| formula | case | functional | remark | principal ¹¹⁹Sn hyperfine value (smallest in size) [MHz] | principal ¹¹⁹Sn hyperfine value (middle in size) [MHz] | principal ¹¹⁹Sn hyperfine value (largest in size) [MHz] |
|---|---|---|---|---|---|---|
| rutile SnO₂ | v_O center, charge +1, spin 1/2, about C2v symmetry, nucleus: Sn with 6 O at 2.05 to 2.12 Å, 3.71 Å from the atom with the most spin | HSE06 | the isotropic part lacks core polarization | -553 | -554 | -594 |